Computed values

formula & symmetry & functional & result & observed \\
\hline
MnFe3Te4 & Cm, No. 8 & r2SCAN+U and HSE06 & ε_inf 7.31; ε_ion 1.84; refractive index 2.70; optical anisotropy Δn 0.165; reflectance in the transparent region below the gap 0.212; high-frequency polarizability α_∞ 38.5 Å³ per formula unit & - \\
NiIrF6 & R-3, No. 148 & HSE & ε_inf 2.85; refractive index 1.69; optical anisotropy Δn 0.032; reflectance in the transparent region below the gap 0.065; high-frequency polarizability α_∞ 8.82 Å³ per formula unit & - \\
Dy2CuGe4O12 & P-1, No. 2 & HSE & ε_inf 3.23; refractive index 1.80; optical anisotropy Δn 0.071; reflectance in the transparent region below the gap 0.081; high-frequency polarizability α_∞ 25.5 Å³ per formula unit & - \\
fluorite plutonium dioxide & - & HSE & ε_inf 5.36; refractive index 2.32; optical anisotropy Δn 0.000; reflectance in the transparent region below the gap 0.157; high-frequency polarizability α_∞ 5.58 Å³ per formula unit & refractive index = 2.4 (cubic, at 589 nm) \\
CsAuTe & Pmma, No. 51 & HSE & ε_inf 5.28; refractive index 2.30; optical anisotropy Δn 0.660; reflectance in the transparent region below the gap 0.155; high-frequency polarizability α_∞ 16.4 Å³ per formula unit & - \\
CsTlF3 & Fm-3m, No. 225 & HSE & ε_inf 2.70; refractive index 1.64; optical anisotropy Δn 0.000; reflectance in the transparent region below the gap 0.059; high-frequency polarizability α_∞ 9.49 Å³ per formula unit & - \\
W3Te4Se2 & P-6m2, No. 187 & r2SCAN and r2SCAN+rVV10 & ε_inf 13.1; ε_ion 0.50; refractive index 3.61; optical anisotropy Δn 1.539; reflectance in the transparent region below the gap 0.321; high-frequency polarizability α_∞ 42.4 Å³ per formula unit & - \\
TeSe3O & P1 & r2SCAN and r2SCAN+rVV10 & ε_inf 8.71; ε_ion 10.9; refractive index 2.95; optical anisotropy Δn 0.639; reflectance in the transparent region below the gap 0.244; high-frequency polarizability α_∞ 22.0 Å³ per formula unit & - \\
Cu2SiSeS2 & Imm2, No. 44 & r²SCAN & ε_inf 8.69; ε_ion 2.06; refractive index 2.95; optical anisotropy Δn 0.126; reflectance in the transparent region below the gap 0.243; high-frequency polarizability α_∞ 19.1 Å³ per formula unit & - \\
Y4CoCr3O12 & P-1 & r2SCAN+U and HSE06 & ε_inf 4.82; ε_ion 10.6; refractive index 2.20; optical anisotropy Δn 0.036; reflectance in the transparent region below the gap 0.140; high-frequency polarizability α_∞ 28.9 Å³ per formula unit & - \\
BaBe(PO4)F & Cc, No. 9 & HSE & ε_inf 2.65; refractive index 1.63; optical anisotropy Δn 0.002; reflectance in the transparent region below the gap 0.057; high-frequency polarizability α_∞ 8.43 Å³ per formula unit & BaBe(PO4)F (babefphite, I41/amd): refractive index = 1.629 (at 589 nm, in the basal plane) \\
LaRh(BO3)2 & R-3, No. 148 & HSE & ε_inf 3.91; refractive index 1.98; optical anisotropy Δn 0.145; reflectance in the transparent region below the gap 0.108; high-frequency polarizability α_∞ 13.3 Å³ per formula unit & - \\
thallium fluoroberyllate & Pnma, No. 62 & HSE & ε_inf 2.95; refractive index 1.72; optical anisotropy Δn 0.007; reflectance in the transparent region below the gap 0.070; high-frequency polarizability α_∞ 10.8 Å³ per formula unit & - \\
MnMoF5 & C2/c, No. 15 & r2SCAN+U and HSE06 & ε_inf 2.40; ε_ion 6.59; refractive index 1.55; optical anisotropy Δn 0.034; reflectance in the transparent region below the gap 0.046; high-frequency polarizability α_∞ 7.72 Å³ per formula unit & - \\
Na2Mo2O5(SeO3)2 & C2/c, No. 15 & HSE & ε_inf 3.52; refractive index 1.88; optical anisotropy Δn 0.237; reflectance in the transparent region below the gap 0.093; high-frequency polarizability α_∞ 25.0 Å³ per formula unit & - \\
Li3TaO4 & P2/c & HSE & ε_inf 3.45; refractive index 1.86; optical anisotropy Δn 0.041; reflectance in the transparent region below the gap 0.090; high-frequency polarizability α_∞ 7.98 Å³ per formula unit & - \\